Formula & Case & Method & Shortest bond from adsorbate O to surface Ga [Å] & Largest-magnitude change in O-O bond length on adsorption (signed) [Å] \\
\hline
O3 adsorbed at a hydroxylated β-Ga2O3(010) surface with 5.8 singly coordinated and 5.8 bridging OH per nm² & molecular adsorption, coverage 0.73 nm⁻² & r2SCAN+rVV10 & 2.27 & 0.043 \\